| crystal | space group | theory | result |
|---|---|---|---|
| LiAuI4 | P21/c, monoclinic | r2SCAN+rVV10 | average partial charge on lithium by Bader partitioning 0.91 e; average partial charge on gold by Bader partitioning 0.15 e; average partial charge on iodine by Bader partitioning -0.26 e |
| C12H11BrO4S | P-1 | hybrid DFT (HSE06) | calculated band gap Eg 4.28 eV |
| NaCuPO4 | P21/c | r2SCAN shifted to the HSE06 gap | refractive index at 589 nm for light polarized at 53° to a 1.68; refractive index along the b axis at 589 nm 1.74; n (λ = 589 nm, E at 23° to c) 1.80 |
| KAuBr2 | R-3m, rhombohedral | r2SCAN+rVV10 | average partial charge on potassium by Bader partitioning 0.85 e; average partial charge on gold by Bader partitioning 0.18 e; average partial charge on bromine by Bader partitioning -0.52 e |